When trigonal BaF₉Mg₂Rb₃ (P3̄m1) is calculated with DFT (r2SCAN), the mean Bader charge (Rb) is 0.90 e, the mean Bader charge (Ba) is 1.69 e, the mean Bader charge (Mg) is 1.79 e and the mean Bader charge (F) is -0.89 e. We ran DFT (r2SCAN) on Ca6Ag5 (Immm) and found that its mean Bader charge (Ca) is 1.30 e and its mean Bader charge (Ag) is -1.56 e. We ran DFT (r2SCAN) on trigonal CoP₈W (P3̄1c) and found that its mean Bader charge (W) is 1.05 e, its mean Bader charge (Co) is 0.24 e and its mean Bader charge (P) is -0.16 e. When cubic F₆NpPb (Fm3̄m) is calculated with r2SCAN+U, the mean Bader charge (Pb) is 1.69 e, the mean Bader charge (Np) is 2.82 e and the mean Bader charge (F) is -0.75 e. We ran r2SCAN+U on monoclinic K₂Li₂NpO₄ (C2/m) and found that its mean Bader charge (K) is 0.82 e, its mean Bader charge (Li) is 0.87 e, its mean Bader charge (Np) is 2.38 e and its mean Bader charge (O) is -1.44 e. When tetragonal In₃SbSe₂ (I4/mmm) is calculated with r2SCAN+rVV10, the mean Bader charge (In) is 0.77 e, the mean Bader charge (Sb) is -0.46 e and the mean Bader charge (Se) is -0.92 e. We ran DFT (r2SCAN) on Y2Cr2C3 (C2/m) and found that its mean Bader charge (Y) is 1.72 e, its mean Bader charge (Cr) is 0.96 e and its mean Bader charge (C) is -1.79 e. We ran DFT (r2SCAN) on orthorhombic Al₂In₃Sr₃ (Cmcm) and found that its mean Bader charge (Sr) is 1.31 e, its mean Bader charge (In) is -1.20 e and its mean Bader charge (Al) is -0.17 e. When monoclinic Pa₂S₆Sn (C2/c) is calculated with r2SCAN+rVV10, the mean Bader charge (Pa) is 2.33 e, the mean Bader charge (Sn) is 1.22 e and the mean Bader charge (S) is -0.98 e. We ran DFT (r2SCAN) on tetragonal Rh₃Sc₂Ti (P4/mmm) and found that its mean Bader charge (Sc) is 1.56 e, its mean Bader charge (Ti) is 1.50 e and its mean Bader charge (Rh) is -1.54 e. When Fr2SnCl4 (I4/mmm) is calculated with r2SCAN+rVV10, the mean Bader charge (Fr) is 0.89 e, the mean Bader charge (Sn) is 1.32 e and the mean Bader charge (Cl) is -0.77 e. We ran r2SCAN+rVV10 on monoclinic CaSr₂Te₄Y (P2/m) and found that its mean Bader charge (Sr) is 1.43 e, its mean Bader charge (Ca) is 1.45 e, its mean Bader charge (Y) is 1.76 e and its mean Bader charge (Te) is -1.52 e. When tetragonal BiCa₂F₂ (I4/mmm) is calculated with DFT (r2SCAN), the mean Bader charge (Ca) is 1.56 e, the mean Bader charge (Bi) is -1.38 e and the mean Bader charge (F) is -0.87 e. When V4MoRu3 (Pmmm) is calculated with DFT (r2SCAN), the mean Bader charge (V) is 1.01 e, the mean Bader charge (Mo) is -0.48 e and the mean Bader charge (Ru) is -1.18 e. We ran DFT (r2SCAN) on tetragonal AlInMgO₄ (P4₁22) and found that its mean Bader charge (Mg) is 1.75 e, its mean Bader charge (In) is 1.87 e, its mean Bader charge (Al) is 2.59 e and its mean Bader charge (O) is -1.55 e. We ran r2SCAN+rVV10 on tetragonal La₄P₅Th (I4/m) and found that its mean Bader charge (La) is 1.68 e, its mean Bader charge (Th) is 2.04 e and its mean Bader charge (P) is -1.75 e. When orthorhombic RuSiTa (Pnma) is calculated with DFT (r2SCAN), the mean Bader charge (Ta) is 1.35 e, the mean Bader charge (Ru) is -1.15 e and the mean Bader charge (Si) is -0.20 e. When C25H30Cl2FeN6O8 (P1) is calculated with r2SCAN+rVV10, the mean Bader charge (N) is -1.28 e, the mean Bader charge (H) is 0.08 e, the mean Bader charge (Fe) is 1.32 e, the mean Bader charge (C) is 0.23 e, the mean Bader charge (O) is -1.06 e and the mean Bader charge (Cl) is 3.29 e. We ran DFT (r2SCAN) on orthorhombic GeMnTi (Pnma) and found that its mean Bader charge (Ti) is 1.29 e, its mean Bader charge (Mn) is 0.17 e and its mean Bader charge (Ge) is -1.47 e. When orthorhombic CoGaY₂ (Amm2) is calculated with DFT (r2SCAN), the mean Bader charge (Y) is 1.48 e, the mean Bader charge (Co) is -1.48 e and the mean Bader charge (Ga) is -1.47 e. When hexagonal Al₃Sr (P6₃/mmc) is calculated with DFT (r2SCAN), the mean Bader charge (Sr) is 1.23 e and the mean Bader charge (Al) is -0.41 e. We ran DFT (r2SCAN) on monoclinic Al₄Ca₃Mg₂ (C2/m) and found that its mean Bader charge (Ca) is 1.26 e, its mean Bader charge (Mg) is 1.18 e and its mean Bader charge (Al) is -1.54 e. When orthorhombic Ba₄Cu₆La₂O₁₃ (Fmmm) is calculated with r2SCAN+U, the mean Bader charge (Ba) is 1.56 e, the mean Bader charge (La) is 2.12 e, the mean Bader charge (Cu) is 1.01 e and the mean Bader charge (O) is -1.27 e. We ran DFT (r2SCAN) on tetragonal AgLa₆Ni (I4/mmm) and found that its mean Bader charge (La) is 0.47 e, its mean Bader charge (Ni) is -1.47 e and its mean Bader charge (Ag) is -1.37 e. We ran r2SCAN+U on monoclinic CaCuGaLaO₅ (Cm) and found that its mean Bader charge (Ca) is 1.61 e, its mean Bader charge (La) is 2.15 e, its mean Bader charge (Cu) is 1.15 e, its mean Bader charge (Ga) is 1.86 e and its mean Bader charge (O) is -1.35 e. When monoclinic RuSnY₄ (C2/c) is calculated with DFT (r2SCAN), the mean Bader charge (Y) is 1.26 e, the mean Bader charge (Ru) is -2.64 e and the mean Bader charge (Sn) is -2.39 e. When orthorhombic AuCaZn₂ (Cmcm) is calculated with DFT (r2SCAN), the mean Bader charge (Ca) is 1.42 e, the mean Bader charge (Au) is -1.27 e and the mean Bader charge (Zn) is -0.08 e. We ran DFT (r2SCAN) on tetragonal ordered Ba₀.₅Ca₀.₅Zn (P4/mmm) and found that its mean Bader charge (Ba) is 1.02 e, its mean Bader charge (Ca) is 1.29 e and its mean Bader charge (Zn) is -1.15 e. We ran DFT (r2SCAN) on CaPt2Sb2 (P21/m) and found that its mean Bader charge (Ca) is 1.48 e, its mean Bader charge (Pt) is -1.10 e and its mean Bader charge (Sb) is 0.36 e. When rhombohedral Br₁₂La₇Pt (R3̄) is calculated with r2SCAN+rVV10, the mean Bader charge (La) is 1.66 e, the mean Bader charge (Pt) is -2.74 e and the mean Bader charge (Br) is -0.74 e. When hexagonal Bi₂Ca₆Ni (P6̄2m) is calculated with r2SCAN+rVV10, the mean Bader charge (Ca) is 1.26 e, the mean Bader charge (Ni) is -3.11 e and the mean Bader charge (Bi) is -2.21 e. We ran DFT (r2SCAN) on YZr2Cu4Si4 (Immm) and found that its mean Bader charge (Y) is 1.60 e, its mean Bader charge (Zr) is 1.55 e, its mean Bader charge (Cu) is -0.35 e and its mean Bader charge (Si) is -0.82 e.